First-principles data

Q: What does r²SCAN0+SOC give for Ba1 Hg1 Sb2 Sr1 in Cmc2$_1$?
A: The theoretical min. direct gap is 1.127 eV.

Q: What does HSE06 hybrid DFT give for Mg2 P1 Rh2 in P4/mbm?
A: The volume is 15.6 Å3/atom.